Calculations on a two-atom system of uncharged Ne and P in free space (zero of energy at infinitely separated atoms, lowest electronic state obtained) with scalar-relativistic CCSD(T) (remark: not checked against measurements) yield a potential energy of interaction with the atoms 1.4 Å apart of 7.034 eV, a potential energy of interaction with the atoms 1.5 Å apart of 5.347 eV, a potential energy of interaction with the atoms 1.6 Å apart of 4.233 eV, a potential energy of interaction with the atoms 1.8 Å apart of 2.968 eV, a potential energy of interaction with the atoms 2 Å apart of 1.661 eV and a potential energy of interaction with the atoms 2.2 Å apart of 0.892 eV.

With ωB97M-V//ωB97X-D3(BJ), we obtain for the gas-phase dissociation BH(PH3)⁻ → B(PH3)⁻ + H (remark: not checked against measurements) a dissociation energy D_0 of 3.58 eV.